DFT-PBEsol predicts that AuCu3Sn2Bi2 (space group P3m1) has a D(E) averaged from about 0.4 eV below to about 0.4 eV above E$_F$ of 0.407 states/eV per atom. rev-vdW-DF2 gives Ti$_4$MoWCr$_6$ (space group I4/mmm) a D(E) averaged from about 0.4 eV below to about 0.4 eV above E$_F$ of 1.352 states/eV per atom. DFT-PBEsol predicts that cubic dititanium carbide has a D(E) averaged from about 0.4 eV below to about 0.4 eV above E$_F$ of 0.523 states/eV per atom. optB88-vdW predicts that HfTa5W6 (space group C2/m) has a D(E) averaged from about 0.4 eV below to about 0.4 eV above E$_F$ of 0.886 states/eV per atom. r2SCAN+D3(BJ) predicts that As substituting for S (site 4 of 4) in TaW3S8 (space group Imm2) (1 in 16) has a D(E) averaged from about 0.4 eV below to about 0.4 eV above E$_F$ of 0.253 states/eV per atom. DFT-PBEsol gives V$_{Sn}^{0}$ (10-fold site) in Sr$_3$In$_8$Sn$_3$ (space group C2/m) (supercell of 28 atoms) a D(E) averaged from about 0.4 eV below to about 0.4 eV above E$_F$ of 0.417 states/eV per atom. DFT (LDA) gives Ca3ZnAl3Sn2 (space group P31m) a D(E) averaged from about 0.4 eV below to about 0.4 eV above E$_F$ of 0.356 states/eV per atom. HSE03 gives As$_{Ge}$ (site 3 of 3) in ScMn$_6$Ge$_6$ (space group P6/mmm) (on 1 of 18 sublattice sites) a D(E) averaged from about 0.4 eV below to about 0.4 eV above E$_F$ of 0.463 states/eV per atom, a near-E$_F$ spin polarization of -35.28 %, a total spin magnetic moment of the cell of 52.74 Bohr magnetons and a maximum spin magnetic moment on a single atom of 3.347 Bohr magnetons.